First-principles data

Task: estimate the mBJ result for Ge6SSe3Te2 (space group Pm).
Answer: hole effective mass (harmonic mean over directions) 0.059 mₑ

Q: What does DFT-PBEsol give for K2NiF4-type Sr2ZrO4?
A: The hole effective mass (harmonic mean over directions) is 1.472 mₑ.

Task: estimate the DFT-PBEsol result for Sc2InGaO6 (space group R3) (+1.5% uniaxial strain along [1-100]) (remark: doubtful).
Answer: hole effective mass (harmonic mean over directions) 1.902 mₑ

Q: What does r²SCAN+D3(BJ) give for CsZnAs3O6 (space group R3) (remark: doubtful)?
A: The hole effective mass (harmonic mean over directions) is 1.300 mₑ.